Calculated properties

r2SCAN meta-GGA gives intermetallic HfZrGa6 (P4/mmm) a mean Bader charge on hafnium atoms of 1.32 e, a mean Bader charge on zirconium atoms of 1.31 e and a mean Bader charge on gallium atoms of -0.44 e. r2SCAN meta-GGA gives intermetallic Pt5Cu4Ga (P4/mmm) a mean Bader charge on platinum atoms of -0.50 e, a mean Bader charge on copper atoms of 0.40 e and a mean Bader charge on gallium atoms of 0.92 e. r2SCAN meta-GGA gives calcium rhodium silicide (CaRh2Si2) (I4/mmm) a mean Bader charge on calcium atoms of 1.41 e, a mean Bader charge on rhodium atoms of -1.04 e and a mean Bader charge on silicon atoms of 0.33 e. r2SCAN meta-GGA gives Sr2Zn(OH)6 (P21/c) a mean Bader charge on strontium atoms of 1.66 e, a mean Bader charge on zinc atoms of 1.34 e, a mean Bader charge on oxygen atoms of -1.33 e and a mean Bader charge on hydrogen atoms of 0.56 e. r²SCAN+rVV10 predicts that Bi2SbSe4 (C2/m) has a mean Bader charge on bismuth atoms of 1.03 e, a mean Bader charge on antimony atoms of 0.84 e and a mean Bader charge on selenium atoms of -0.73 e. r²SCAN+U predicts that barium cobalt fluoride (Ba4Co6F19) (C2) has a mean Bader charge on barium atoms of 1.75 e, a mean Bader charge on cobalt atoms of 1.41 e and a mean Bader charge on fluorine atoms of -0.81 e. r2SCAN meta-GGA predicts that MgRh2Ga (P4/mmm) has a mean Bader charge on magnesium atoms of 1.60 e, a mean Bader charge on rhodium atoms of -1.04 e and a mean Bader charge on gallium atoms of 0.47 e. r²SCAN+rVV10 gives Ag2SnSe2S (Cmc21) a mean Bader charge on silver atoms of 0.36 e, a mean Bader charge on tin atoms of 1.38 e, a mean Bader charge on selenium atoms of -0.62 e and a mean Bader charge on sulfur atoms of -0.85 e. r2SCAN meta-GGA predicts that intermetallic SrPdAu4In (I-4m2) has a mean Bader charge on strontium atoms of 1.47 e, a mean Bader charge on palladium atoms of -0.19 e, a mean Bader charge on gold atoms of -0.52 e and a mean Bader charge on indium atoms of 0.79 e. r2SCAN meta-GGA gives magnesium niobium nitride (Mg5Nb3N8) (R-3m) a mean Bader charge on magnesium atoms of 1.72 e, a mean Bader charge on niobium atoms of 2.33 e and a mean Bader charge on nitrogen atoms of -1.95 e. r²SCAN+rVV10 gives intermetallic Sr5Ag2Bi5 (C2/m) a mean Bader charge on strontium atoms of 1.39 e, a mean Bader charge on silver atoms of -0.45 e and a mean Bader charge on bismuth atoms of -1.20 e. r2SCAN meta-GGA gives vanadium nickel antimonide (V2Ni9Sb) (P4/mmm) a mean Bader charge on vanadium atoms of 1.15 e, a mean Bader charge on nickel atoms of -0.28 e and a mean Bader charge on antimony atoms of 0.21 e. r²SCAN+rVV10 predicts that cesium manganese zirconium selenide (Cs2MnZrSe4) (Fddd) has a mean Bader charge on cesium atoms of 0.81 e, a mean Bader charge on manganese atoms of 1.05 e, a mean Bader charge on zirconium atoms of 1.87 e and a mean Bader charge on selenium atoms of -1.14 e. r²SCAN+rVV10 gives LaY2Sb3 (Immm) a mean Bader charge on lanthanum atoms of 1.57 e, a mean Bader charge on yttrium atoms of 1.75 e and a mean Bader charge on antimony atoms of -1.69 e. r2SCAN meta-GGA predicts that cesium technetium fluoride (CsTc2F11) (Ibam) has a mean Bader charge on cesium atoms of 0.97 e, a mean Bader charge on technetium atoms of 2.72 e and a mean Bader charge on fluorine atoms of -0.58 e. r²SCAN+rVV10 predicts that C16H12F3N3O3S (P-1) has a mean Bader charge on carbon atoms of 0.31 e, a mean Bader charge on hydrogen atoms of 0.14 e, a mean Bader charge on oxygen atoms of -1.40 e, a mean Bader charge on nitrogen atoms of -1.31 e, a mean Bader charge on sulfur atoms of 3.53 e and a mean Bader charge on fluorine atoms of -0.68 e. r2SCAN meta-GGA gives barium magnesium gold germanide (Ba2MgAu4Ge3) (P-4m2) a mean Bader charge on barium atoms of 1.30 e, a mean Bader charge on magnesium atoms of 1.51 e, a mean Bader charge on gold atoms of -1.02 e and a mean Bader charge on germanium atoms of -0.01 e. r²SCAN+rVV10 predicts that magnesium plutonium iodide (MgPuI6) (P-31m) has a mean Bader charge on magnesium atoms of 1.67 e, a mean Bader charge on plutonium atoms of 1.82 e and a mean Bader charge on iodine atoms of -0.58 e. r2SCAN meta-GGA predicts that nickel aluminum silicide (Ni3AlSi2) (P-3m1) has a mean Bader charge on nickel atoms of -0.81 e, a mean Bader charge on aluminum atoms of 2.17 e and a mean Bader charge on silicon atoms of 0.13 e. r²SCAN+rVV10 gives yttrium osmium chloride (Y4OsCl4) (C2/c) a mean Bader charge on yttrium atoms of 1.66 e, a mean Bader charge on osmium atoms of -3.27 e and a mean Bader charge on chlorine atoms of -0.85 e. r²SCAN+rVV10 predicts that C11H14N2OS (P-1) has a mean Bader charge on carbon atoms of 0.22 e, a mean Bader charge on hydrogen atoms of 0.11 e, a mean Bader charge on oxygen atoms of -1.22 e, a mean Bader charge on nitrogen atoms of -1.32 e and a mean Bader charge on sulfur atoms of -0.03 e. r2SCAN meta-GGA predicts that intermetallic Y3Fe8Co (R-3m) has a mean Bader charge on yttrium atoms of 1.51 e, a mean Bader charge on iron atoms of -0.45 e and a mean Bader charge on cobalt atoms of -0.92 e. r2SCAN meta-GGA predicts that vanadium aluminum germanide (V8AlGe2) (C2/m) has a mean Bader charge on vanadium atoms of 0.30 e, a mean Bader charge on aluminum atoms of 0.07 e and a mean Bader charge on germanium atoms of -1.25 e. r2SCAN meta-GGA predicts that intermetallic CaTiIr2 (P4/mmm) has a mean Bader charge on calcium atoms of 1.28 e, a mean Bader charge on titanium atoms of 1.61 e and a mean Bader charge on iridium atoms of -1.45 e. r2SCAN meta-GGA gives MgPd3Au2 (P-62m) a mean Bader charge on magnesium atoms of 1.64 e, a mean Bader charge on palladium atoms of -0.24 e and a mean Bader charge on gold atoms of -0.47 e. r²SCAN+rVV10 gives BaMgSnS4 (Fdd2) a mean Bader charge on barium atoms of 1.54 e, a mean Bader charge on magnesium atoms of 1.68 e, a mean Bader charge on tin atoms of 1.59 e and a mean Bader charge on sulfur atoms of -1.20 e. r2SCAN meta-GGA gives CsH2BrF8 (C2/m) a mean Bader charge on cesium atoms of 0.96 e, a mean Bader charge on hydrogen atoms of 0.75 e, a mean Bader charge on bromine atoms of 2.41 e and a mean Bader charge on fluorine atoms of -0.61 e. r2SCAN meta-GGA predicts that SrLaNi2 (Amm2) has a mean Bader charge on strontium atoms of 1.21 e, a mean Bader charge on lanthanum atoms of 1.10 e and a mean Bader charge on nickel atoms of -1.15 e. r2SCAN meta-GGA predicts that La4IrAl (F-43m) has a mean Bader charge on lanthanum atoms of 0.83 e, a mean Bader charge on iridium atoms of -2.16 e and a mean Bader charge on aluminum atoms of -1.12 e. r2SCAN meta-GGA predicts that CaAg7Zn5 (Imm2) has a mean Bader charge on calcium atoms of 1.43 e, a mean Bader charge on silver atoms of -0.28 e and a mean Bader charge on zinc atoms of 0.10 e. r²SCAN+rVV10 predicts that C2H4O6P2Sn2 (P21/c) has a mean Bader charge on tin atoms of 1.50 e, a mean Bader charge on hydrogen atoms of 0.06 e, a mean Bader charge on carbon atoms of -0.69 e, a mean Bader charge on phosphorus atoms of 3.66 e and a mean Bader charge on oxygen atoms of -1.53 e. r²SCAN+rVV10 gives potassium protactinium sulfide (K2Pa2S5) (Cmce) a mean Bader charge on potassium atoms of 0.81 e, a mean Bader charge on protactinium atoms of 2.16 e and a mean Bader charge on sulfur atoms of -1.19 e.